Computed values

DFT (r2SCAN) gives Mn4GeSb [P4mm] a shear modulus of 34 GPa and an E-modulus of 87 GPa. DFT (r2SCAN) predicts that Hf2Zr3Ge5 [Cmcm] has a crystallographic density D$_{x}$ of 8.92 g/cm^3, a formation energy ΔE$_{cp}$ relative to the most competing phases of 27 meV/atom, a cohesion energy of 5.70 eV atom⁻¹ and a D(E$_{F}$) of 0.31 per eV per atom.